Formula, Space group, Case, Functional, Remark, γ_surf [J/m2]
cesium copper cobalt fluoride CsCuCoF₆, No. 15, (31-1)-oriented surface, r²SCAN, -, 0.57
Y3Ir, Pnma, (031) surface, r²SCAN, -, 1.03
half-Heusler titanium cobalt antimonide, No. 216, "(331)-oriented surface, no spin", r²SCAN, may be polar, 2.08
gadolinium copper oxide Gd₃CuO₆, No. 2, (1-10)-oriented surface, r²SCAN, -, 0.91
KHS3, P21, (101) surface, r²SCAN+rVV10, -, 0.31
scandium cobalt germanide ScCo₄Ge₆, No. 121, "(001)-oriented surface, no spin", r²SCAN, -, 1.39
Mg3Ru2, P4132, (111) surface, r²SCAN, -, 1.59
silver copper iodide AgCuI₂, No. 122, (110)-oriented surface, r²SCAN+rVV10, perhaps lowered by a distortion, 0.19
Cd₂Ge₂Sb₃N, No. 5, (201)-oriented surface, r²SCAN, -, 0.46
dimer-phase cesium antimony iodide, -, (21-30)-oriented surface, r²SCAN, perhaps lowered by a distortion, 0.08
molybdenum boride Mo₅B₆, No. 65, (101)-oriented surface, r²SCAN, -, 2.40
zirconium titanium oxide Zr₃TiO, No. 221, (211)-oriented surface, r²SCAN, -, 1.94